First-principles data

r2SCAN run on Ba2GaTaO6 (Fm-3m, no. 225) finished: formation energy = -3.02 eV per atom
r2SCAN run on zinc titanium nitride (P3m1, no. 156) finished: formation energy = -1.02 eV per atom
r2SCAN run on Ca3YbS4 (Pmmm, no. 47) finished: formation energy = -2.46 eV per atom
r²SCAN+rVV10 run on GaHfSe3 (R3m, no. 160) finished: formation energy = -1.20 eV per atom
r²SCAN+rVV10 run on La16RuBi11Te4 (I4/mmm) finished: formation energy = -1.35 eV per atom
r2SCAN run on Pt4Ga3Ge4 (R-3m, no. 166) finished: formation energy = -0.43 eV per atom
r²SCAN+rVV10 run on GaOF (Pnma, no. 62) finished: formation energy = -2.47 eV per atom
r²SCAN+U run on LaNiO3 (R-3c, no. 167) finished: formation energy = -2.48 eV per atom
r²SCAN+D4 run on Hg(NO3)2 (P-3, no. 147) finished: formation energy = -0.32 eV per atom
HSEsol run on ordered Ga0.75Al0.25N (P21/m, no. 11) finished: formation energy = -0.76 eV per atom
r²SCAN+rVV10 run on In2AsO4I (P-1, no. 2) finished: formation energy = -1.49 eV per atom
r2SCAN run on Zn5Ga2O8 (R3m, no. 160) finished: formation energy = -1.76 eV per atom
r2SCAN run on MgSc6Hf(AsO4)8 (I-42m, no. 121) finished: formation energy = -2.42 eV per atom
r2SCAN run on LiThAl44Si14 (P4/m, no. 83) finished: formation energy = 0.14 eV per atom
r2SCAN run on CuAmO2 (R-3m, no. 166) finished: formation energy = -2.19 eV per atom
r²SCAN+rVV10 run on AsTe3 (P-3, no. 147) finished: formation energy = 0.12 eV per atom
r2SCAN run on TlCu4Mg7Al4Se16 (P2, no. 3) finished: formation energy = -1.00 eV per atom
r2SCAN run on CoPt8 (Immm, no. 71) finished: formation energy = -0.07 eV per atom
r²SCAN+U run on V2O5 (I-4) finished: formation energy = -2.23 eV per atom [experiment: V2O5 (Pmmn): formation enthalpy -373 kcal/mol (298 K)]
r2SCAN run on Bi4Si3S12 (I-43d, no. 220) finished: formation energy = -0.45 eV per atom
r2SCAN run on Ba5Nb3O13 (P-3, no. 147) finished: formation energy = -3.06 eV per atom
r2SCAN run on Ba7Ta16TcO48 (Cm, no. 8) finished: formation energy = -3.15 eV per atom
HSE06+D3 run on NaCuCdGeS4 (I-4, no. 82) finished: formation energy = -0.68 eV per atom
r2SCAN run on W26Cu (Im-3m, no. 229), NM calculation finished: formation energy = 0.07 eV per atom